Calculated properties

Calculations on Zn on the Al site (Zn_Al) in Al2SbAs (P-4m2, No. 115) (alloy with ordered site occupancies) with r²SCAN+rVV10 with HSE06 band edges (remark: spin-orbit coupling matters here, and is left out; not converged with the cell's size; may be too deep; only probably shallow; this method missed its lab check) yield a transition level above valence band (0/-1) of 0.17 eV and a transition level below conduction band (0/-1) of 1.17 eV.
With TASK, we obtain for a Ga vacancy near the GaN(0001)/HfO2 interface (depth 0.9 Å in GaN, interface 1 = Ga-polar (0001) GaN meeting HfO2, 3 N + 1 O nearest neighbours) (remark: one site in one model; a metastable level in HSE06; the defect moves or rebonds away from this site; includes a wider rearrangement of the stack; not converged with the cell's size; the same calculation in HSE06 missed its lab check) a transition level above valence band of GaN (+3/-2) of 1.35 eV and a transition level above valence band of GaN (+1/0) of 2.28 eV.
Calculations on the reaction SiHCl3* → SiCl3* + H* on Si-terminated CoSi2(111) precovered with 2.7 Me-amd per nm² (1.49 nm² cell, Me-amd: N,N'-dimethylacetamidinate) with RPBE//rev-vdW-DF2 (remark: the layer has a lower arrangement that the search missed; the barrier may be too low, as DFT didn't follow the whole path; the reactant is unbound in this method, so this means little) yield an activation barrier from the adsorbed reactant of 1.00 eV.
Calculations on cleavage along the (100) plane of lead (Fm-3m, No. 225) (cleaved between atomic layers spaced 2.50 Å apart) with r2SCAN yield a density of broken bonds of 32.1 per nm² and a longitudinal elastic stiffness along the plane's normal of 52 GPa.
With HSE06 on r²SCAN geometries, we obtain for a Zn atom (bonded to 3 O; 3.81 Å from the defect) at interstitial H (charge +1; as a hydroxyl; nearest metals Zn at 2.4 Å, Zn at 2.4 Å, In at 2.5 Å, In at 2.6 Å and In at 2.7 Å) in amorphous In-Ga-Zn oxide (In:Ga:Zn = 2:1:3) (remark: such values missed their lab check; a learned potential made the glass) a quadrupole coupling C_Q of ⁶⁷Zn of 46.4 MHz.
Calculations on an O atom (bonded to 3 In and 1 Zn; 3.60 Å from the defect) at an O vacancy (charge +2; the missing O was bonded to 2 In and 2 Ga; nearest metals Ga at 2.2 Å, In at 2.4 Å, In at 2.5 Å, Ga at 3.0 Å and Ga at 3.3 Å) in In-Ga-Zn oxide (amorphous, 2:3:1 metal atomic ratio) with LAK on r²SCAN geometries (remark: such values missed their lab check; a learned potential made the glass) yield a quadrupole coupling C_Q of ¹⁷O of 2.13 MHz.
With LAK ΔSCF on r²SCAN geometries, we obtain for an In atom (with a share of the trapped electrons; neighbours O at 2.09, 2.10 and 2.17 Å; nearest metal Zn at 2.82 Å; 4.02 Å from the defect) at interstitial H (charge -1; as a hydroxyl; nearest metals Zn at 2.2 Å, Zn at 2.4 Å, In at 2.5 Å, Zn at 2.7 Å and In at 2.7 Å) in In-Ga-Zn oxide (amorphous, 5:1:6 metal atomic ratio) (remark: not checked against measurements; a learned potential made the glass; it may ionize in a larger cell; metals trap two of the electrons, and in HSE06 such forms are almost never as stable as charge +1; without the cell's charged background, about 0.2 eV higher per unit of positive charge) a core-level In 3d binding-energy shift (relative to its element's mean in the defect-free film) of -0.66 eV.
Calculations on the vacancy-H pair (v_As–H_i) in cubic boron arsenide (F-43m, No. 216) (charge +1, C3v symmetry, local vibrational mode: the 2nd highest of 3 found about its light atoms, a bend or wag of H across its bond to B, 2-fold degenerate) with r2SCAN yield a share of the mode's kinetic energy (on the defect's H) of 0.78 and a share of the mode's kinetic energy (on a B 1.20 Å from the defect's H) of 0.19.
Calculations on Pd5/Ag(111) (no reaction with the surface) with RPBE (remark: the same calculation in r2SCAN+rVV10 missed its lab check; rests on an intact structure that is metastable against reacting with the surface) yield an energy of the heaped or upright form less the flat-lying form of 0.60 eV.
With r2SCAN, we obtain for a Zn atom (bonded to 4 O; 2.97 Å from the defect) at interstitial H (charge -1; as H on metal; nearest metals Zn at 1.7 Å, In at 1.9 Å, Zn at 2.7 Å, Zn at 2.8 Å and Zn at 3.0 Å) in amorphous In-Zn oxide (In:Zn = 1:5) (remark: such values missed their lab check; a learned potential made the glass; usually not the lowest form at this charge; includes a lasting rearrangement of the glass) a quadrupole coupling C_Q of ⁶⁷Zn of -15.2 MHz and a field-gradient asymmetry η of 0.56.
Calculations on P at the fcc Cu Σ9 (114)[1-10] symmetric tilt GB (substituted for the most compressed Cu atom, one solute atom per 1.08 nm² of grain boundary) with r2SCAN (remark: this method missed its lab check) yield a segregation energy from a substitutional site in bulk Cu (negative if bound) of -0.25 eV.
With HSE06-D3(BJ)//r²SCAN+rVV10 with a ωB97M-V cluster correction, we obtain for the etch step (*Si)2SiCl2 + HCl(g) → (*Si)SiCl3 + *SiH (HCl breaking the Si-Si back bond; once the site has reacted with 1 HCl) on Si0.5Ge0.5(100)-(2×1), with one Cl on each dimer atom (at the Si that starts bonded to Cl at 2.06, Cl at 2.07, Si at 2.36 and Si at 2.38 Å, whose 2.38 Å bond breaks, 1.22 nm² cell) (remark: r2SCAN+rVV10 missed its lab check on barriers; includes the strain of a crowded layer; one random arrangement of the alloy; other bonds change too) an activation barrier (from the adsorbed state) of 2.05 eV, a transition-state energy (relative to the separated reactants) of 1.88 eV, a reverse barrier of 1.04 eV and an overall barrier (largest rise from any state to a later one) of 2.05 eV.